| Crystal | Case | Functional | Remark | ΔE_seg (bulk Cu substitutional reference, negative = exothermic segregation) [eV] |
|---|---|---|---|---|
| cobalt at the Σ9 (114)[1-10] symmetric tilt grain boundary in fcc copper | X_Cu substitutional at the GB, distance to GB plane 3.2 Å, one X atom per 1.08 nm² | DFT-r2SCAN | this method missed its lab check | 0.02 |